ZnO, In–Li defect pair (In$_\text{Zn}$–Li$_\text{Zn}$)
functional: HSE06
remark: Li_Zn probably holds its hole too weakly here
association energy for (In$_\text{Zn}$–Li$_\text{Zn}$)$^{×}$ formed from In$_\text{Zn}^{•}$ + Li$_\text{Zn}$′ (positive means attraction): 0.56 eV

SrAu$_2$Al$_3$ in C2/m, no. 12, (11$\bar{3}$) face, outermost layer Au, subsurface Al
functional: r2SCAN
direction-averaged surface stress (tensile positive): 1.1 N/m